At the ωB97X-D3(BJ) level, gaseous InO(OH) (name: hydroxooxoindium) shows a minimum center–ligand bond length r(In–O) of 1.821 Å, a maximum centre-to-ligand In–O distance of 1.936 Å and a ∠O–In–O of 177 deg.
At the PBE0-D3(BJ) level, gaseous In(tfac)3 (tfac: trifluoroacetylacetonato) shows a shortest centre–ligand In–O bond length of 2.134 Å, a longest In-O bond length, centre to ligand of 2.137 Å, a q_IAO of the central In of 1.38 e and a Bader partial charge on the In centre of 2.10 e.